Relaxed structures from a DFT study of SiH2I adsorbed on Si-terminated NbSi2(10-12) precovered with 7.8 CH3 per nm²

They can include metastable forms and reference structures, such as a clean host or a free molecule. Learned potentials proposed many of the starting structures, and made any amorphous part.

A slab (C12H38INb27Si61), relaxed in rev-vdW-DF2 with the first 45 atoms held:
139
Lattice="14.3393 0 0 -4.658 10.7008 0 0 0 25" pbc="T T F"
Si 10.837 1.617 6
Si 6.56 2.243 6.037
Si -0.275 5.184 6
Si 9.787 5.81 6.037
Si 2.952 8.751 6
Si -1.325 9.377 6.037
Si 13.782 0.504 6.487
Si 2.67 4.071 6.487
Si 5.897 7.638 6.487
Nb 8.364 0.541 6.881
Si 4.105 1.081 6.863
Nb 11.592 4.108 6.881
Si 7.332 4.648 6.863
Nb 0.479 7.674 6.881
Si 10.559 8.215 6.863
Nb 0.284 2.986 7.313
Nb 3.511 6.553 7.313
Nb 6.738 10.12 7.313
Nb 1.702 0.082 7.744
Nb 4.929 3.648 7.744
Nb 8.156 7.215 7.744
Si 9.119 3.031 7.763
Si -1.993 6.598 7.763
Si 1.234 10.165 7.763
Si 12.238 1.901 8.138
Si 1.126 5.468 8.138
Si 4.353 9.035 8.138
Si 6.803 2.023 8.588
Si 2.526 2.649 8.626
Si 10.03 5.59 8.588
Si 5.753 6.216 8.626
Si -1.082 9.157 8.588
Si 8.981 9.783 8.626
Si 9.748 0.911 9.076
Si -1.364 4.478 9.076
Si 1.863 8.045 9.076
Nb 4.331 0.947 9.47
Si 0.071 1.487 9.451
Nb 7.558 4.514 9.47
Si 3.298 5.054 9.451
Nb 10.785 8.081 9.47
Si 6.525 8.621 9.451
Nb 10.589 3.393 9.901
Nb -0.523 6.96 9.901
Nb 2.704 10.526 9.901
Nb 12.002 0.496 10.3
Si 5.067 3.425 10.305
Nb 0.897 4.055 10.328
Si 8.313 7.017 10.322
Nb 4.125 7.608 10.335
Si -2.761 10.577 10.378
Si 8.219 2.286 10.685
Si 11.397 5.861 10.685
Si 0.344 9.421 10.724
Si 2.749 2.381 11.145
Si 1.738 6.648 11.2
Si 4.954 10.216 11.151
Si 12.87 3.041 11.296
Si 5.954 5.996 11.313
Si 9.213 9.605 11.271
Si 5.762 1.284 11.538
Si 8.905 4.913 11.742
Si -2.182 8.524 11.798
Nb 6.772 8.564 11.948
Nb 3.543 4.937 12.019
Si -0.853 5.466 12.037
Nb 0.37 1.344 12.052
Si 10.404 1.923 12.113
Si 2.52 9.029 12.193
Nb 6.612 3.702 12.443
Nb 9.819 7.343 12.381
Nb 3.493 0.213 12.559
Nb 11.141 4.432 12.82
Nb 0.084 7.93 12.785
Si 12.048 0.325 12.938
Nb 7.978 0.89 12.857
Si 4.51 7.729 12.908
Si 4.074 2.733 13.155
Si 1.191 5.353 13.215
Si 7.449 6.383 13.291
Si -3.594 9.919 13.429
Si 8.843 3.163 13.647
Si 1.65 3.026 13.734
Si -2.244 6.729 13.655
Si 5.243 9.947 13.793
Si 1.21 10.044 13.958
H -1.217 4.015 14.145
H 7.262 3.989 14.132
H 3.911 5.371 14.117
Si 5.899 1.756 14.225
C 4.114 6.469 14.286
Si 13.548 1.55 14.375
H 11.62 2.944 14.361
H 9.425 7.726 14.383
H 8.602 1.6 14.486
C 9.636 8.825 14.586
C 12.643 3.196 14.72
H 8.63 9.253 14.691
H 3.311 0.262 14.784
C -2.227 10.278 14.848
C 0.85 6.287 14.878
H 4.987 6.437 14.948
H 3.266 6.859 14.855
H 0.503 7.359 14.879
H 10.303 4.777 15.092
C 9.602 3.92 15.235
C 7.294 6.399 15.221
H -1.867 9.361 15.325
H 0.047 5.728 15.371
H 1.767 0.114 15.544
H 6.841 7.347 15.544
H 6.72 5.558 15.634
H 1.715 6.288 15.553
C -2.224 6.808 15.601
H 10.123 8.763 15.57
C 1.833 3.205 15.651
H 8.304 6.363 15.658
H 2.29 8.645 15.735
C 5.477 9.752 15.688
H 10.121 3.146 15.816
H 12.564 3.501 15.775
H 8.776 4.32 15.836
C 1.637 9.53 15.764
H 2.617 3.945 15.876
H 6.487 9.402 15.949
H -1.936 5.814 15.977
H 11.099 7.001 15.973
H 2.144 2.255 16.109
H 0.899 3.537 16.133
H -1.543 7.542 16.054
H 4.741 9.047 16.107
H 9.964 0.029 16.165
C 13.631 0.886 16.164
H 0.734 9.274 16.343
H 2.166 10.331 16.298
H 9.441 10.611 16.32
H 12.598 0.83 16.544
I 5.732 2.399 16.729
H -0.175 1.624 16.783

A slab (C12H38INb27Si61), relaxed in rev-vdW-DF2 with the first 45 atoms held:
139
Lattice="14.3393 0 0 -4.658 10.7008 0 0 0 25" pbc="T T F"
Si 10.837 1.617 6
Si 6.56 2.243 6.037
Si -0.275 5.184 6
Si 9.787 5.81 6.037
Si 2.952 8.751 6
Si -1.325 9.377 6.037
Si 13.782 0.504 6.487
Si 2.67 4.071 6.487
Si 5.897 7.638 6.487
Nb 8.364 0.541 6.881
Si 4.105 1.081 6.863
Nb 11.592 4.108 6.881
Si 7.332 4.648 6.863
Nb 0.479 7.674 6.881
Si 10.559 8.215 6.863
Nb 0.284 2.986 7.313
Nb 3.511 6.553 7.313
Nb 6.738 10.12 7.313
Nb 1.702 0.082 7.744
Nb 4.929 3.648 7.744
Nb 8.156 7.215 7.744
Si 9.119 3.031 7.763
Si -1.993 6.598 7.763
Si 1.234 10.165 7.763
Si 12.238 1.901 8.138
Si 1.126 5.468 8.138
Si 4.353 9.035 8.138
Si 6.803 2.023 8.588
Si 2.526 2.649 8.626
Si 10.03 5.59 8.588
Si 5.753 6.216 8.626
Si -1.082 9.157 8.588
Si 8.981 9.783 8.626
Si 9.748 0.911 9.076
Si -1.364 4.478 9.076
Si 1.863 8.045 9.076
Nb 4.331 0.947 9.47
Si 0.071 1.487 9.451
Nb 7.558 4.514 9.47
Si 3.298 5.054 9.451
Nb 10.785 8.081 9.47
Si 6.525 8.621 9.451
Nb 10.589 3.393 9.901
Nb -0.523 6.96 9.901
Nb 2.704 10.526 9.901
Nb 0.904 4.072 10.274
Si 8.336 7.023 10.339
Nb 4.119 7.628 10.303
Nb 12.026 0.494 10.405
Si 5.105 3.43 10.354
Si -2.816 10.566 10.354
Si 8.18 2.288 10.707
Si 11.435 5.851 10.707
Si 0.311 9.434 10.701
Si 12.858 3.098 11.092
Si 1.727 6.641 11.124
Si 2.743 2.413 11.196
Si 5.943 5.977 11.235
Si 4.949 10.179 11.263
Si 9.144 9.589 11.447
Si 5.703 1.319 11.748
Si 8.929 4.889 11.765
Si -2.258 8.49 11.843
Nb 0.339 1.447 11.95
Nb 3.498 4.952 11.968
Nb 6.704 8.446 11.969
Si 10.345 1.874 12.054
Si -0.696 5.433 12.104
Si 2.473 9.004 12.122
Nb 3.379 0.205 12.425
Nb 9.769 7.273 12.529
Nb 6.531 3.745 12.589
Si 1.198 4.022 12.82
Nb 11.288 4.319 12.823
Nb 0.062 7.919 12.755
Nb 7.974 0.867 12.879
Si 4.157 7.418 12.938
Si 12.407 1.419 13.234
Si 4.06 2.77 13.231
Si 7.41 6.331 13.171
Si -3.65 10.016 13.351
Si 8.947 3.194 13.535
Si -2.205 6.684 13.54
Si 1.99 6.339 13.756
Si 1.091 10.102 13.798
Si -0.777 3.436 13.966
H 9.72 0.346 14.163
Si 5.733 8.684 14.347
H 3.614 9.898 14.402
H 6.048 4.437 14.471
H 3.063 0.777 14.618
Si 6.413 2.123 14.6
C 6.544 5.451 14.608
H 7.701 1.204 14.738
C 3.133 1.904 14.68
H 2.099 2.268 14.741
C 4.63 10.194 14.733
H 5.319 1.14 14.93
H 10.87 4.424 14.917
H 5.664 6.041 14.898
C 9.428 7.237 14.871
H -0.241 7.832 14.888
H 7.481 10.306 14.927
C 12.128 0.705 14.993
C 9.936 3.778 15.06
C -1.239 7.317 15.057
H 8.67 7.996 15.117
H 9.079 6.29 15.303
C -3.781 10.107 15.264
H 10.335 7.496 15.433
H 0.922 0.468 15.54
H 11.204 1.028 15.486
H 7.187 5.284 15.481
H 12.978 1.003 15.618
H 3.655 2.072 15.636
H 10.27 2.905 15.639
C 2.317 5.976 15.618
H -1.819 8.037 15.648
H 9.313 4.409 15.707
H -0.977 6.457 15.691
H 1.963 8.716 15.723
C 1.425 9.674 15.661
H 9.632 9.681 15.663
H 2.72 4.96 15.753
H -2.936 9.603 15.754
H 4.559 10.501 15.787
C -0.458 3.426 15.851
H 3.063 6.689 16.003
H -0.018 4.389 16.148
C 6.023 8.096 16.149
H 0.245 2.637 16.159
H 1.408 6.085 16.231
H 0.462 9.551 16.182
H 2.002 10.435 16.205
H 6.823 7.364 16.297
H -1.398 3.29 16.407
H 5.098 7.707 16.605
H 6.296 9.008 16.706
I 6.772 2.804 17.055

A slab (C12H38INb27Si61), relaxed in rev-vdW-DF2 with the first 45 atoms held:
139
Lattice="14.3393 0 0 -4.658 10.7008 0 0 0 25" pbc="T T F"
Si 10.837 1.617 6
Si 6.56 2.243 6.037
Si -0.275 5.184 6
Si 9.787 5.81 6.037
Si 2.952 8.751 6
Si -1.325 9.377 6.037
Si 13.782 0.504 6.487
Si 2.67 4.071 6.487
Si 5.897 7.638 6.487
Nb 8.364 0.541 6.881
Si 4.105 1.081 6.863
Nb 11.592 4.108 6.881
Si 7.332 4.648 6.863
Nb 0.479 7.674 6.881
Si 10.559 8.215 6.863
Nb 0.284 2.986 7.313
Nb 3.511 6.553 7.313
Nb 6.738 10.12 7.313
Nb 1.702 0.082 7.744
Nb 4.929 3.648 7.744
Nb 8.156 7.215 7.744
Si 9.119 3.031 7.763
Si -1.993 6.598 7.763
Si 1.234 10.165 7.763
Si 12.238 1.901 8.138
Si 1.126 5.468 8.138
Si 4.353 9.035 8.138
Si 6.803 2.023 8.588
Si 2.526 2.649 8.626
Si 10.03 5.59 8.588
Si 5.753 6.216 8.626
Si -1.082 9.157 8.588
Si 8.981 9.783 8.626
Si 9.748 0.911 9.076
Si -1.364 4.478 9.076
Si 1.863 8.045 9.076
Nb 4.331 0.947 9.47
Si 0.071 1.487 9.451
Nb 7.558 4.514 9.47
Si 3.298 5.054 9.451
Nb 10.785 8.081 9.47
Si 6.525 8.621 9.451
Nb 10.589 3.393 9.901
Nb -0.523 6.96 9.901
Nb 2.704 10.526 9.901
Nb 12.014 0.491 10.29
Si 5.074 3.457 10.344
Si 8.324 6.999 10.331
Nb 4.138 7.639 10.295
Si -2.793 10.579 10.314
Nb 0.908 4.072 10.415
Si 8.207 2.306 10.684
Si 11.419 5.856 10.689
Si 0.329 9.406 10.71
Si 1.745 6.659 11.091
Si 4.959 10.212 11.126
Si 9.191 9.545 11.239
Si 12.85 3.062 11.289
Si 5.972 5.993 11.318
Si 2.679 2.439 11.393
Si -2.135 8.441 11.633
Si 5.654 1.37 11.77
Si 8.872 4.896 11.869
Nb 0.278 1.292 11.997
Nb 3.539 5.012 11.973
Nb 6.759 8.549 11.955
Si 10.38 1.915 12.128
Si -0.814 5.528 12.128
Si 2.613 8.973 12.136
Nb 9.858 7.326 12.411
Nb 3.368 0.1 12.473
Nb 6.547 3.732 12.511
Nb 7.978 0.808 12.748
Nb 11.158 4.471 12.812
Si 12.072 0.341 12.911
Si 4.498 7.561 12.863
Nb 0.19 7.953 12.904
Si 4.122 2.837 13.321
Si 1.258 4.972 13.265
Si 7.464 6.405 13.319
Si -3.692 9.807 13.259
Si 1.12 10.31 13.459
Si 8.903 3.055 13.667
Si -2.258 6.799 13.838
Si 5.286 10.011 13.765
Si 2.473 6.973 13.959
H -1.443 4.005 14.225
H 3.666 0.155 14.323
Si 13.622 1.63 14.337
H 11.465 2.839 14.38
H 9.447 7.757 14.442
Si -1.454 9.141 14.463
C 9.652 8.868 14.607
C 12.477 3.111 14.737
H 0.165 8.417 14.723
H 8.657 9.323 14.727
C 6.252 3.856 14.826
H 7.597 0.837 14.889
C 6.643 0.231 15.034
H 2.497 2.154 15.076
C 3.521 2.55 15.114
H 0.746 3.354 15.145
C 0.887 4.44 15.072
H 5.388 4.493 15.068
C 7.213 6.658 15.204
H 6.072 2.876 15.288
H 7.104 4.287 15.353
H 7.365 7.725 15.411
H 0.011 4.955 15.48
H 6.198 6.389 15.524
H 5.996 0.892 15.625
C 9.29 3.208 15.55
H 10.189 8.855 15.567
H 2.287 10.072 15.648
H 4.132 1.819 15.659
H 3.529 3.491 15.683
H 1.756 4.687 15.692
C -2.356 6.282 15.707
C 5.515 9.788 15.664
H 10.079 2.491 15.813
H 12.401 3.357 15.805
H 11.578 5.269 15.833
H 7.934 6.086 15.809
C 2.807 7.015 15.837
H 9.605 4.211 15.88
H 6.579 9.835 15.939
H 5.12 8.826 16.017
C -0.401 0.95 16.093
H 8.387 2.935 16.115
H 3.575 6.284 16.137
H 3.173 8.017 16.108
H 0.462 0.279 16.168
H -1.385 6.341 16.221
H 11.3 6.976 16.219
H 4.987 10.596 16.195
H 1.886 6.83 16.407
H 13.055 0.445 16.517
H -0.193 1.823 16.735
I -1.412 9.597 16.984

A slab (C12H38INb27Si61), relaxed in rev-vdW-DF2 with the first 45 atoms held:
139
Lattice="14.3393 0 0 -4.658 10.7008 0 0 0 25" pbc="T T F"
Si 10.837 1.617 6
Si 6.56 2.243 6.037
Si -0.275 5.184 6
Si 9.787 5.81 6.037
Si 2.952 8.751 6
Si -1.325 9.377 6.037
Si 13.782 0.504 6.487
Si 2.67 4.071 6.487
Si 5.897 7.638 6.487
Nb 8.364 0.541 6.881
Si 4.105 1.081 6.863
Nb 11.592 4.108 6.881
Si 7.332 4.648 6.863
Nb 0.479 7.674 6.881
Si 10.559 8.215 6.863
Nb 0.284 2.986 7.313
Nb 3.511 6.553 7.313
Nb 6.738 10.12 7.313
Nb 1.702 0.082 7.744
Nb 4.929 3.648 7.744
Nb 8.156 7.215 7.744
Si 9.119 3.031 7.763
Si -1.993 6.598 7.763
Si 1.234 10.165 7.763
Si 12.238 1.901 8.138
Si 1.126 5.468 8.138
Si 4.353 9.035 8.138
Si 6.803 2.023 8.588
Si 2.526 2.649 8.626
Si 10.03 5.59 8.588
Si 5.753 6.216 8.626
Si -1.082 9.157 8.588
Si 8.981 9.783 8.626
Si 9.748 0.911 9.076
Si -1.364 4.478 9.076
Si 1.863 8.045 9.076
Nb 4.331 0.947 9.47
Si 0.071 1.487 9.451
Nb 7.558 4.514 9.47
Si 3.298 5.054 9.451
Nb 10.785 8.081 9.47
Si 6.525 8.621 9.451
Nb 10.589 3.393 9.901
Nb -0.523 6.96 9.901
Nb 2.704 10.526 9.901
Nb 12.01 0.491 10.287
Si 5.071 3.454 10.346
Si 8.316 6.993 10.326
Nb 4.142 7.638 10.295
Si -2.775 10.576 10.338
Nb 0.909 4.071 10.4
Si 8.201 2.309 10.677
Si 11.422 5.859 10.681
Si 0.325 9.41 10.699
Si 1.746 6.663 11.102
Si 4.958 10.21 11.122
Si 9.169 9.539 11.226
Si 12.849 3.069 11.268
Si 5.963 5.988 11.322
Si 2.671 2.429 11.394
Si 5.642 1.364 11.787
Si -2.168 8.449 11.774
Si 8.864 4.888 11.866
Nb 0.256 1.305 11.975
Nb 3.533 5.007 11.974
Nb 6.744 8.54 11.958
Si 10.37 1.9 12.124
Si -0.782 5.499 12.111
Si 2.583 8.978 12.119
Nb 9.847 7.302 12.382
Nb 3.361 0.108 12.488
Nb 6.537 3.729 12.514
Nb 7.978 0.817 12.733
Nb 11.162 4.449 12.789
Si 12.07 0.338 12.905
Si 4.463 7.565 12.872
Nb 0.158 7.972 12.86
Si -3.734 9.831 13.17
Si 4.107 2.824 13.321
Si 1.273 5.047 13.306
Si 7.472 6.403 13.316
Si 1.125 10.301 13.486
Si 8.912 3.067 13.659
Si -2.159 6.693 13.737
Si 5.262 9.994 13.752
Si 2.436 7.068 14.028
H -1.452 3.981 14.231
Si -0.695 1.621 14.329
H 11.469 2.806 14.399
H 9.532 7.739 14.431
H 3.326 0.005 14.457
C 9.69 8.863 14.549
C 12.481 3.083 14.748
H 8.678 9.277 14.656
H 7.689 0.905 14.805
C 6.212 3.873 14.817
Si -0.98 9.141 14.836
C 6.726 0.31 14.979
H 5.366 4.54 15.044
H 2.459 2.151 15.059
C 3.496 2.514 15.109
C 0.873 4.494 15.102
H 0.729 3.408 15.165
C 7.293 6.627 15.212
H 5.992 2.906 15.288
H 7.072 4.276 15.35
H 7.524 7.675 15.438
H -2.336 8.899 15.39
C 9.287 3.225 15.544
H -0.01 5.008 15.502
H 10.219 8.908 15.509
H 6.103 1.001 15.559
H 4.085 1.757 15.644
C -2.359 6.344 15.636
H 6.273 6.415 15.559
H 2.37 10.179 15.629
H 3.525 3.446 15.691
H 1.732 4.738 15.738
C 5.484 9.849 15.655
H 10.046 2.478 15.817
H 12.411 3.334 15.816
H 11.692 5.298 15.81
H 7.995 5.997 15.781
H 9.646 4.216 15.863
C 2.894 7.047 15.878
H 11.178 6.972 16.046
H 5.96 8.914 15.975
H 6.115 10.692 15.982
H 0.613 0.336 16.101
C -0.324 0.908 16.063
H 8.375 2.994 16.111
H 3.567 6.204 16.106
H 3.425 7.974 16.138
H -1.442 6.554 16.208
H 4.517 9.945 16.172
H 13.203 0.277 16.458
H 1.996 6.981 16.509
H -0.217 1.765 16.748
I -0.155 9.584 17.247

A slab (C12H38INb27Si61), relaxed in rev-vdW-DF2 with the first 45 atoms held:
139
Lattice="14.3393 0 0 -4.658 10.7008 0 0 0 25" pbc="T T F"
Si 10.837 1.617 6
Si 6.56 2.243 6.037
Si -0.275 5.184 6
Si 9.787 5.81 6.037
Si 2.952 8.751 6
Si -1.325 9.377 6.037
Si 13.782 0.504 6.487
Si 2.67 4.071 6.487
Si 5.897 7.638 6.487
Nb 8.364 0.541 6.881
Si 4.105 1.081 6.863
Nb 11.592 4.108 6.881
Si 7.332 4.648 6.863
Nb 0.479 7.674 6.881
Si 10.559 8.215 6.863
Nb 0.284 2.986 7.313
Nb 3.511 6.553 7.313
Nb 6.738 10.12 7.313
Nb 1.702 0.082 7.744
Nb 4.929 3.648 7.744
Nb 8.156 7.215 7.744
Si 9.119 3.031 7.763
Si -1.993 6.598 7.763
Si 1.234 10.165 7.763
Si 12.238 1.901 8.138
Si 1.126 5.468 8.138
Si 4.353 9.035 8.138
Si 6.803 2.023 8.588
Si 2.526 2.649 8.626
Si 10.03 5.59 8.588
Si 5.753 6.216 8.626
Si -1.082 9.157 8.588
Si 8.981 9.783 8.626
Si 9.748 0.911 9.076
Si -1.364 4.478 9.076
Si 1.863 8.045 9.076
Nb 4.331 0.947 9.47
Si 0.071 1.487 9.451
Nb 7.558 4.514 9.47
Si 3.298 5.054 9.451
Nb 10.785 8.081 9.47
Si 6.525 8.621 9.451
Nb 10.589 3.393 9.901
Nb -0.523 6.96 9.901
Nb 2.704 10.526 9.901
Nb 12.002 0.493 10.287
Si 5.089 3.428 10.324
Nb 0.883 4.047 10.344
Si 8.31 7.008 10.313
Nb 4.125 7.612 10.328
Si -2.78 10.569 10.345
Si 8.208 2.29 10.701
Si 11.397 5.854 10.677
Si 0.325 9.419 10.685
Si 2.765 2.423 11.1
Si 4.95 10.226 11.146
Si 1.759 6.648 11.179
Si 12.85 3.034 11.28
Si 5.944 6.012 11.309
Si 9.208 9.596 11.262
Si 5.717 1.301 11.721
Si 8.899 4.916 11.775
Si -2.199 8.519 11.8
Nb 6.783 8.571 11.929
Nb 0.348 1.326 12.031
Nb 3.53 4.88 12.04
Si 10.406 1.911 12.119
Si -0.847 5.478 12.051
Si 2.516 8.966 12.094
Nb 6.56 3.757 12.431
Nb 9.822 7.334 12.357
Nb 3.342 0.243 12.484
Nb 7.983 0.782 12.823
Nb 11.138 4.428 12.81
Nb 0.082 7.932 12.766
Si 12.078 0.346 12.914
Si 4.524 7.806 12.904
Si 1.231 5.381 13.163
Si 4.269 2.609 13.304
Si 7.493 6.411 13.28
Si -3.597 9.933 13.436
Si 1.04 10.207 13.537
Si 1.812 2.871 13.587
Si 8.861 3.097 13.552
Si -2.246 6.725 13.641
Si 5.356 9.998 13.799
H -1.188 4.025 14.15
H 3.801 5.508 14.114
H 6.49 4.307 14.344
C 4.143 6.569 14.291
Si 13.56 1.551 14.361
H 11.646 2.959 14.354
H 9.468 7.726 14.352
C 9.644 8.827 14.562
H 8.629 9.237 14.645
C 12.671 3.205 14.717
H 3.313 0.253 14.762
H 0.712 7.352 14.844
C 0.937 6.24 14.866
H 5.051 6.45 14.893
H 3.369 7.005 14.936
C -2.23 10.284 14.854
H 7.676 0.567 14.992
H 10.283 4.741 15.023
Si 5.716 3.117 15.07
C 9.554 3.895 15.149
C 2.104 10.594 15.079
C 7.448 6.536 15.209
H -1.867 9.355 15.303
H 0.087 5.765 15.365
C 1.774 3.136 15.496
H 1.808 6.167 15.53
H 7.117 7.551 15.469
H 2.491 9.635 15.456
H 1.781 0.113 15.569
H 8.465 6.415 15.611
C -2.177 6.826 15.582
H 10.109 8.768 15.557
H 8.713 4.338 15.7
H 6.804 5.824 15.736
C 5.567 9.78 15.7
H 6.814 2.411 15.787
H 10.033 3.135 15.782
H 12.587 3.502 15.774
H 2.495 3.909 15.79
H 6.161 0.381 15.86
H 0.781 3.448 15.853
H 2.055 2.209 16.018
H -1.921 5.823 15.956
H 11.164 7.062 15.976
H -1.456 7.535 16.011
H 6.602 9.531 15.979
C 13.613 0.874 16.148
H 4.91 8.987 16.091
H 9.951 0.021 16.202
H 9.379 10.579 16.3
H 12.578 0.863 16.526
H -0.163 1.585 16.771
I 4.898 4.353 17.166

A slab (C12H38INb27Si61), relaxed in rev-vdW-DF2 with the first 45 atoms held:
139
Lattice="14.3393 0 0 -4.658 10.7008 0 0 0 25" pbc="T T F"
Si 10.837 1.617 6
Si 6.56 2.243 6.037
Si -0.275 5.184 6
Si 9.787 5.81 6.037
Si 2.952 8.751 6
Si -1.325 9.377 6.037
Si 13.782 0.504 6.487
Si 2.67 4.071 6.487
Si 5.897 7.638 6.487
Nb 8.364 0.541 6.881
Si 4.105 1.081 6.863
Nb 11.592 4.108 6.881
Si 7.332 4.648 6.863
Nb 0.479 7.674 6.881
Si 10.559 8.215 6.863
Nb 0.284 2.986 7.313
Nb 3.511 6.553 7.313
Nb 6.738 10.12 7.313
Nb 1.702 0.082 7.744
Nb 4.929 3.648 7.744
Nb 8.156 7.215 7.744
Si 9.119 3.031 7.763
Si -1.993 6.598 7.763
Si 1.234 10.165 7.763
Si 12.238 1.901 8.138
Si 1.126 5.468 8.138
Si 4.353 9.035 8.138
Si 6.803 2.023 8.588
Si 2.526 2.649 8.626
Si 10.03 5.59 8.588
Si 5.753 6.216 8.626
Si -1.082 9.157 8.588
Si 8.981 9.783 8.626
Si 9.748 0.911 9.076
Si -1.364 4.478 9.076
Si 1.863 8.045 9.076
Nb 4.331 0.947 9.47
Si 0.071 1.487 9.451
Nb 7.558 4.514 9.47
Si 3.298 5.054 9.451
Nb 10.785 8.081 9.47
Si 6.525 8.621 9.451
Nb 10.589 3.393 9.901
Nb -0.523 6.96 9.901
Nb 2.704 10.526 9.901
Nb 4.127 7.608 10.245
Nb 12.011 0.494 10.301
Si -2.798 10.584 10.317
Si 5.078 3.433 10.352
Nb 0.89 4.09 10.403
Si 8.311 7.003 10.351
Si 8.23 2.284 10.707
Si 11.389 5.865 10.728
Si 0.33 9.424 10.69
Si 1.757 6.661 11.082
Si 2.724 2.446 11.232
Si 12.859 3.106 11.237
Si 4.949 10.182 11.229
Si 5.967 5.955 11.273
Si 9.211 9.565 11.279
Si 8.986 4.832 11.591
Si -2.181 8.502 11.744
Si 5.691 1.348 11.772
Nb 0.272 1.352 11.961
Nb 3.536 4.97 11.97
Nb 6.738 8.496 12.003
Si -0.803 5.453 12.079
Si 2.537 9.024 12.107
Si 10.4 1.934 12.212
Nb 3.357 0.202 12.387
Nb 6.656 3.71 12.443
Nb 9.783 7.303 12.503
Si 12.239 0.238 12.847
Nb 7.974 0.854 12.796
Si 4.391 7.603 12.782
Nb 0.161 7.904 12.775
Nb 11.157 4.487 13.011
Si 1.252 4.964 13.214
Si -3.669 9.904 13.306
Si 4.17 2.801 13.377
Si 7.033 6.353 13.453
Si -2.159 6.859 13.543
Si 1.04 10.218 13.601
Si 12.632 2.326 13.785
Si 8.891 3.131 13.843
Si 2.438 6.966 13.924
Si 9.176 5.618 14.315
H 3.06 0.56 14.441
H 9.454 0.592 14.395
H 9.713 7.336 14.389
Si 6.4 9.412 14.368
C 3.09 1.696 14.559
H 2.041 2.004 14.592
H 3.917 9.682 14.619
H 6.487 3.685 14.654
C 5.562 3.069 14.754
H 0.548 3.184 14.848
H -0.146 8.172 14.778
C 0.85 4.236 14.932
H 5.116 5.644 14.879
C 4.79 10.293 14.901
C -1.117 7.598 14.976
C 6.047 6.175 15.114
H 5.875 2.124 15.203
C -3.856 9.807 15.214
H 0.032 4.769 15.434
H 9.415 9.831 15.441
H 4.968 3.638 15.487
H 5.768 7.14 15.549
H -1.695 8.345 15.532
C 1.299 10.413 15.512
H 3.517 1.775 15.572
C 12.883 1.855 15.633
H 1.754 4.276 15.557
H -3.471 8.876 15.644
H 13.536 0.978 15.676
C 8.832 2.647 15.722
H 8.727 5.65 15.748
H -0.823 6.793 15.659
H -3.379 10.671 15.704
H 6.733 0.417 15.838
C 2.694 6.897 15.822
H 8.059 1.892 15.923
H 6.597 5.601 15.874
H 1.573 9.422 15.904
H 5.007 0.006 15.985
I 11.533 4.854 15.982
H 8.013 8.321 16.016
H 4.728 10.522 15.975
H 11.911 1.606 16.085
H 9.799 2.258 16.066
H 3.272 6.012 16.124
C 7.204 9.063 16.056
H -1.015 2.662 16.228
H 3.247 7.785 16.167
H 8.596 3.533 16.33
H 1.724 6.869 16.343
H 7.585 9.995 16.5
H 6.425 8.688 16.739
